Formula & Space group & System & Method & Electronic density of states near the Fermi level (within about 0.4 eV) [states/eV per atom] \\
\hline
Ge7Si & R3 & - & PBE & 0.186 \\
ScZr$_{2}$CN$_{2}$ & P3m1 & neutral N monovacancy (VN) (next to 6 Zr), cell size N$_{atoms}$ = 24 & PBEsol & 0.221 \\